Task: estimate the DFT (PBEsol) result for TiAlV2Pd12 [I4/mmm].
Answer: ρ 10.61 g/cm^3, mean distance to the closest neighbouring atom 2.673 Å, cell parameter a 5.432 Å, length of lattice vector c 15.42 Å and mean distance d_avg of the 12 nearest atoms from the Al site 2.733 Å

Task: estimate the r2SCAN meta-GGA result for Mn4CuGaC2 [P-6m2].
Answer: ρ 7.019 g/cm^3, mean distance to the closest neighbouring atom 2.144 Å, cell parameter a 2.862 Å, length of lattice vector c 12.58 Å and mean distance d_avg of the 12 nearest atoms from the Cu site 2.743 Å

Q: What does r2SCAN meta-GGA give for TiCo3 [Fm-3m]?
A: The ρ is 7.722 g/cm^3, the mean distance to the closest neighbouring atom is 2.503 Å, the cell parameter a is 5.781 Å and the mean distance d_avg of the 8 nearest atoms from the Co site is 2.503 Å.

Task: estimate the r2SCAN meta-GGA result for Sc2Ni6B [Fm-3m] (uniaxial strain ε = +2.4% along [110]).
Answer: ρ 7.091 g/cm^3, mean distance to the closest neighbouring atom 2.109 Å, shortest bond length from Sc to its first coordination sphere 2.614 Å, longest Sc–neighbour distance in the first coordination sphere 2.719 Å and strain averaged over the two transverse directions -1.110 %

Q: What does r2SCAN meta-GGA give for Fe2NiB3 [R32] (remark: doubtful: a missing or small moment may come from starting with too little spin, or none)?
A: The ρ is 6.799 g/cm^3, the mean distance to the closest neighbouring atom is 2.017 Å, the cell parameter a is 4.727 Å, the length of lattice vector c is 7.678 Å and the mean distance d_avg of the 6 nearest atoms from the Ni site is 2.046 Å.

Task: estimate the DFT (PBEsol) result for TiPt2CoGe2 [P-6m2].
Answer: ρ 12.48 g/cm^3, mean distance to the closest neighbouring atom 2.542 Å, cell parameter a 4.314 Å, length of lattice vector c 5.303 Å and mean distance d_avg of the 3 nearest atoms from the Ti site 2.490 Å

Task: estimate the r2SCAN meta-GGA result for AgAu3In4O8 [Imm2].
Answer: ρ 9.007 g/cm^3, mean distance to the closest neighbouring atom 2.088 Å, cell parameter a 3.316 Å, unit cell dimension b 24.94 Å, length of lattice vector c 5.735 Å and mean distance d_avg of the 6 nearest atoms from the In site 2.185 Å

Q: What does DFT (PBEsol) give for RbAsCl4 [C2]?
A: The ρ is 2.622 g/cm^3, the mean distance to the closest neighbouring atom is 2.487 Å, the cell parameter a is 10.07 Å, the unit cell dimension b is 5.348 Å, the length of lattice vector c is 7.777 Å and the angle β between the conventional lattice vectors a and c is 114.0 deg.

Q: What does r2SCAN+rVV10 give for Fe2I5Br [Cm]?
A: The ρ is 5.033 g/cm^3, the mean distance to the closest neighbouring atom is 2.688 Å, the cell parameter a is 6.948 Å, the unit cell dimension b is 11.79 Å, the length of lattice vector c is 7.054 Å and the angle β between the conventional lattice vectors a and c is 109.3 deg.

Task: estimate the r2SCAN meta-GGA result for Sc3CoPb3Ge2 [P-62m].
Answer: ρ 8.303 g/cm^3, mean distance to the closest neighbouring atom 2.842 Å, cell parameter a 7.476 Å, length of lattice vector c 3.969 Å and mean distance d_avg of the 12 nearest atoms from the Pb site 3.111 Å

Q: What does r2SCAN meta-GGA give for YZnPb [P63/mmc]?
A: The ρ is 8.302 g/cm^3, the mean distance to the closest neighbouring atom is 2.852 Å, the cell parameter a is 4.528 Å, the length of lattice vector c is 16.29 Å and the mean distance d_avg of the 3 nearest atoms from the Pb site is 2.764 Å.

Q: What does r2SCAN meta-GGA give for Ta5C3Sb2 [R-3m]?
A: The ρ is 13.30 g/cm^3, the mean distance to the closest neighbouring atom is 2.340 Å, the cell parameter a is 3.317 Å, the length of lattice vector c is 46.53 Å and the mean distance d_avg of the 6 nearest atoms from the Sb site is 2.895 Å.